Calculated properties

Rb2NiBr4Cl2 in I4/mmm, (101) surface, 17.3 Å film
functional: PBEsol
calculated band-gap energy: 0.00 eV

Mg₃La₃PdIn₂, (101̄0)-cut slab, roughly 13 angstroms thick, using the ordered phase's crystallographic axes, outermost indium atoms replaced by aluminum
functional: PBEsol
calculated band-gap energy: 0.00 eV

BeHfSi in P63/mmc
functional: LAK
calculated band-gap energy: 0.00 eV

Lu₄Al₃GaC₄ in Cm, #8
functional: HSE06
calculated band-gap energy: 0.00 eV

Nb₅Cr₄Fe in P4/mmm, #123, (110) facet, film 6.5 angstroms in thickness
functional: HSE06
calculated band-gap energy: 0.00 eV

CoTeI in Pmmn, #59, 2D slab, 2 layers thick
functional: HSE06
calculated band-gap energy: 0.00 eV

WMoGe2 in P-6m2
functional: optB88-vdW
calculated band-gap energy: 0.00 eV

Zr₅Mo in P4/mmm, #123, (101) facet, film 12.7 angstroms in thickness
functional: HSE06
calculated band-gap energy: 0.00 eV

La4Au2Ag3 in P-3m1, (10-10) surface, 8.8 Å film
functional: HSE06
calculated band-gap energy: 0.00 eV

CoAsTe in P2₁3, #198, (001) facet, film 14.8 angstroms in thickness
functional: r2SCAN+rVV10
calculated band-gap energy: 0.37 eV

GeBi₂S₂Te₂ in R3m, #160
functional: HSE12s
calculated band-gap energy: 1.20 eV

Au₃Ag₂Sn₃ in P6₃/mcm, #193
functional: HSE06
calculated band-gap energy: 0.00 eV

Zr₂NiSi₂ in C2/m, #12, (010) facet, film 5.8 angstroms in thickness
functional: r2SCAN
calculated band-gap energy: 0.00 eV

In₅GaAl₄P₆Sb₄ in Cm, #8
functional: HSE06
calculated band-gap energy: 0.00 eV

ZrSi₂O₆ in C2/c, #15, (001) facet, film 5.1 angstroms in thickness
functional: HSE06
calculated band-gap energy: 5.26 eV

Ti₄VFe₅ in P4/mmm, #123
functional: r2SCAN
remark: doubtful
calculated band-gap energy: 0.00 eV

PdAgZn₂ in Fm3̄m, #225, (110) facet, film 4.3 angstroms in thickness
functional: TM
calculated band-gap energy: 0.00 eV

barite (barium sulfate)
functional: HSE06
calculated band-gap energy: 8.06 eV

La₂Zr₃Zn₂ in R3m, #160, (112̄0) facet, film 7.6 angstroms in thickness
functional: PBEsol
calculated band-gap energy: 0.00 eV

Na₃Ca₂BiO₆ in Fddd, #70, (001) facet, film 5.0 angstroms in thickness
functional: PBEsol
calculated band-gap energy: 1.49 eV

CoPtCuAl₅, (110)-cut slab, approximately 8 Å thick, with Ni on the outermost Al sites
functional: HSE06
calculated band-gap energy: 0.00 eV

TaBSe in R3̄m, #166, 2D slab, 1 layer thick
functional: HSEsol
calculated band-gap energy: 0.00 eV

Ni₃Si₄ in C2/m, #12, (010) facet, film 7.2 angstroms in thickness
functional: LDA
calculated band-gap energy: 0.00 eV

Ca₂ZnO₃ in Cmc2₁, #36
functional: EV93
calculated band-gap energy: 3.12 eV